{"compound": "barium calcium gallium phosphide (Ba₂CaGa₂P₄)", "space_group": "No. 12", "method": "r²SCAN+rVV10", "band center ε_3p − E_VBM of occupied P states [eV]": -2.14}
{"compound": "strontium yttrium copper telluride (SrYCuTe₃)", "space_group": "No. 62", "method": "r²SCAN+rVV10", "band center ε_5p − E_VBM of occupied Te states [eV]": -2.66}
{"compound": "cesium lead cadmium sulfide (Cs₂PbCd₂S₄)", "space_group": "No. 12", "method": "r²SCAN+rVV10", "band center ε_4d − E_VBM of occupied Cd states [eV]": -8.25, "number of electrons in occupied 3p states per S atom": 5.1, "band center ε_3p − E_VBM of occupied S states [eV]": -1.98}
{"compound": "barium tin telluride (BaSn₃Te₄)", "space_group": "No. 65", "method": "r²SCAN+rVV10", "band center ε_5s − E_VBM of occupied Te states [eV]": -11.09, "number of electrons in occupied 5p states per Te atom": 4.6, "band center ε_5p − E_VBM of occupied Te states [eV]": -2.45}